Simulation summary

When the (110) surface of cubic NiSiV (F-43m) (slab thickness = 3.8 Å) is calculated with DFT-PBEsol, the surface formation energy is 2.25 J m-2.
We ran DFT-PBEsol on the (111) surface of cubic Co (Fd-3m) (slab thickness = 13.2 Å) and found that its surface formation energy is 2.80 J m-2. As measured, Co (Fm-3m) has a mean surface energy of 2.282 J/m² (high temperature, near melting point).
We ran PBE+rVV10L on the (001) surface of Pt (slab thickness = 9.9 Å) and found that its surface formation energy is 2.26 J m-2. Experimentally, Pt (Fm-3m) has a mean surface energy of 2.28 J/m² (solid at melting point).
When the (001) surface of rock-salt CNb (Fm-3m) (slab thickness = 6.7 Å) is calculated with DFT-PBE (remark: doubtful: it includes the strain energy of another functional's geometry), the surface formation energy is 1.30 J m-2. Experiment gives CNb (Fm-3m) a mean surface energy of 2.35 J/m².
When the (100) surface of ZrFePdSi2 (I-4m2) (7.7 Å film) is calculated with PBE+rVV10L (remark: doubtful: it includes the strain energy of another functional's geometry), the surface formation energy is 2.34 J m-2.
When the (110) surface of tetragonal AlMn (P4/mmm) (slab thickness = 15.5 Å) is calculated with PET-OMat-S (machine-learned potential), the surface formation energy is 1.82 J m-2.
When the (001) surface of orthorhombic CaI₂ (Pnnm) (slab thickness = 11.4 Å) is calculated with DFT (LDA), the surface formation energy is 0.39 J m-2.
We ran DFT-PBE on the (100) surface of beta-Sn (I4₁/amd) (slab thickness = 11.9 Å) and found that its surface formation energy is 0.39 J m-2. In the lab, Sn (I41/amd) shows a mean surface energy of 0.673 J/m² (at melting point, in vacuum, zero creep).
When the (110) surface of tetragonal InN₅Sc₂Y₂ (I4/mmm) (slab thickness = 9.5 Å) is calculated with DFT (LDA) (remark: doubtful: it includes the strain energy of another functional's geometry), the surface formation energy is 1.19 J m-2.
When the (010) surface of monoclinic CGeSi₂ (Cm) (slab thickness = 6.8 Å) is calculated with DFT-PBEsol, the surface formation energy is 1.19 J m-2.
We ran DFT (LDA) on the (11-20) surface of trigonal AlGaN₂ (P3m1) (slab thickness = 6.3 Å) (remark: doubtful: it includes the strain energy of another functional's geometry) and found that its surface formation energy is 2.18 J m-2.
We ran DFT-PBEsol on the (100) surface of orthorhombic GeRh (Pnma) (slab thickness = 5.7 Å) (remark: doubtful: it includes the strain energy of another functional's geometry) and found that its surface formation energy is 2.25 J m-2.
When the (11-20) surface of rhombohedral CdMgTe₂ (R3m) (slab thickness = 4.6 Å) is calculated with DFT (r2SCAN), the surface formation energy is 0.28 J m-2.
We ran DFT-PBEsol on the (100) surface of tetragonal BiIn (P4/nmm) (slab thickness = 12.2 Å) and found that its surface formation energy is 0.50 J m-2.
When the (010) surface of orthorhombic N₃Nb₂Ta (Amm2) (slab thickness = 5.9 Å) is calculated with DFT-PBE, the surface formation energy is 2.87 J m-2.
We ran WC on the (100) surface of monoclinic Mo₃W₂ (C2/m) (slab thickness = 12.9 Å) (remark: doubtful: it includes the strain energy of another functional's geometry) and found that its surface formation energy is 3.31 J m-2.